{"compound": "Y24Al7OsO48", "space_group": "Cm", "system": "(021)-oriented surface", "method": "DFT-r2SCAN", "surface energy γ [J/m^2]": 1.12}
{"compound": "Hf3TiN", "space_group": "C2/m", "method": "DFT-r2SCAN", "rigidity modulus [GPa]": 87, "modulus of elasticity in tension [GPa]": 217}
{"compound": "As2Se5", "space_group": "P-1", "system": "(001) surface", "method": "DFT-r2SCAN", "surface energy γ [J/m^2]": 0.03}
{"compound": "Gd3AlO6", "space_group": "Cmc21", "system": "(110) surface", "method": "DFT-r2SCAN", "semi-local DFT electron affinity (EA) [eV]": 0.84, "semi-local DFT ionization potential (IP) [eV]": 5.28}
{"compound": "PbMgCdO4", "space_group": "Imma", "system": "(110)-oriented surface", "method": "HSE06, as a correction to r2SCAN+rVV10", "HSE06 ionisation potential (IP) [eV]": 6.74, "HSE06 electron affinity of the most stable surface [eV]": 4.67}
{"compound": "CaCdSeS", "space_group": "P3m1", "method": "r2SCAN+rVV10", "mass per unit volume [g/cm3]": 3.93, "energy relative to competing phases [meV per atom]": 166, "cohesive energy per atom [eV per atom]": 3.77}
{"compound": "InSiS3", "space_group": "P-31m", "method": "r2SCAN, without spin-orbit coupling, over all directions", "electron band mass [m₀]": 0.26}
{"compound": "delafossite PdRhO2", "system": "(01-12)-oriented surface", "method": "the study of adsorption in HSE06+D4 (starting from r2SCAN's structures)", "energy of adsorption of CO from the D4-corrected HSE06 hybrid functional [eV]": -1.84}
{"compound": "Ca2RhZn6", "space_group": "P-3m1", "system": "(0001)-oriented surface", "method": "DFT-r2SCAN", "E_vac − E_F [eV]": 4.03}
{"compound": "Rh3Ga", "space_group": "I4/mmm", "method": "DFT-r2SCAN", "mass per unit volume [g/cm3]": 11.43, "energy relative to competing phases [meV per atom]": 14, "cohesive energy per atom [eV per atom]": 5.14, "density of states at the Fermi level [per eV per atom]": 0.58}
{"compound": "Hg15Cd16NiO16Se16", "space_group": "P1", "method": "DFT-HSE06", "computed VBM–CBM gap [eV]": 0.32}
{"compound": "YInO3", "space_group": "P63cm", "method": "derived from HSE06, and from the study of self-trapping (r2SCAN+rVV10, with the carrier's self-interaction removed), with any spin-orbit correction", "computed energy gap, corrected for any spin-orbit coupling, minus the depth of the self-trapped hole (STH) state measured from the VBM [eV]": 2.36}
{"compound": "Ba24Sr7PbO32", "space_group": "R3m", "method": "r2SCAN0", "mass per unit volume [g/cm3]": 5.94, "energy relative to competing phases [meV per atom]": 37}
{"compound": "MgZrPt6", "space_group": "P4/mmm", "system": "(112) surface", "method": "DFT-r2SCAN", "surface energy γ [J/m^2]": 1.92}
{"compound": "LaRhGe", "space_group": "Pnma", "method": "DFT-PBEsol", "K_0 [GPa]": 109}
{"compound": "HoMoB4", "space_group": "Pbam", "method": "r2SCAN+rVV10", "mass per unit volume [g/cm3]": 8.08, "energy relative to competing phases [meV per atom]": -44}